formula & symmetry & method & remark & result \\
\hline
Ni$_6$O$_5$(OH)$_2$ & R$\bar{3}$m & r²SCAN+U+rVV10 & - & largest atomic magnetic moment 1.68 Bohr magnetons; magnetic polarization J 0.00 T; FM stabilisation energy against the most favourable competing order -92 meV per magnetic atom \\
TiNb4Te8 & P63/mmc & DFT-r2SCAN & the magnetic order is undecided & largest atomic magnetic moment 0.90 Bohr magnetons; magnetic polarization J 0.00 T; abs(P(E$_F$)) 0.00 % \\
Nb$_2$VO$_7$ & P2$_1$/c & r²SCAN+U+rVV10 & - & largest atomic magnetic moment 0.75 Bohr magnetons; magnetic polarization J 0.00 T; FM stabilisation energy against the most favourable competing order -7 meV per magnetic atom \\
Cu$_8$MnTa$_{10}$F$_{60}$ & P$\bar{1}$ & r²SCAN+U & the magnetic order is undecided & largest atomic magnetic moment 4.24 Bohr magnetons; magnetic polarization J 0.03 T; FM stabilisation energy against the most favourable competing order 0.0 meV per magnetic atom \\
Cu2RuO4 & Imma & DFT-r2SCAN & - & largest atomic magnetic moment 1.28 Bohr magnetons; magnetic polarization J 0.31 T; abs(P(E$_F$)) 100 % \\
Y$_2$MoFe$_3$ & P6$_3$/mmc & DFT-PBEsol & - & largest atomic magnetic moment 1.42 Bohr magnetons; magnetic polarization J 0.00 T; abs(P(E$_F$)) 0.00 %; FM stabilisation energy against the most favourable competing order -20 meV per magnetic atom \\
CaAl$_2$TaS$_6$ & P2$_1$ & DFT-r2SCAN & - & largest atomic magnetic moment 0.34 Bohr magnetons; magnetic polarization J 0.00 T; FM stabilisation energy against the most favourable competing order -26 meV per magnetic atom \\
LaCmAu$_2$ & Pmmn & DFT-r2SCAN & - & largest atomic magnetic moment 6.92 Bohr magnetons; magnetic polarization J 0.00 T; abs(P(E$_F$)) 0.00 %; FM stabilisation energy against the most favourable competing order -28 meV per magnetic atom \\